{"compound": "hydroxylated monoclinic HfO2(-111) slab carrying 2.3 terminal OH groups, 2.3 bridging OH groups and 2.3 H2O molecules per square nanometer of surface", "system": "surface Hf atom (bonded to 7 O, and to O of the adsorbate; 2.3 Å below the adsorbate-free surface's top heavy atom) beside adsorbed atomic O, coverage 0.76 per nm²", "method": "r2SCAN ΔSCF on r2SCAN+rVV10 geometries", "remark": "its lab check passed, but had no case like this; less sure for a transition metal in a compound", "Hf 4f7/2 binding energy shift relative to the substrate peak [eV]": 0.28, "ΔBE_initial(Hf 4f7/2) vs. substrate peak [eV]": 0.18, "core-hole screening contribution to the Hf 4f7/2 BE shift relative to the substrate signal [eV]": 0.10}